Calculated properties

DFT-PBEsol gives Ta3C2 (P63/mmc) a lattice parameter along the a axis of 3.119 Å, a c of 15.50 Å, a ρ of 14.41 g cm⁻³ and a nearest-neighbor distance averaged over all atoms of 2.161 Å. DFT-PBE gives Co3Fe4Ni (Cmmm, No. 65) a lattice parameter along the a axis of 5.665 Å, a cell parameter along the b axis of 11.27 Å, a c of 2.880 Å, a ρ of 8.290 g cm⁻³, a nearest-neighbor distance averaged over all atoms of 2.457 Å and a min. Ni–1NN distance of 2.476 Å.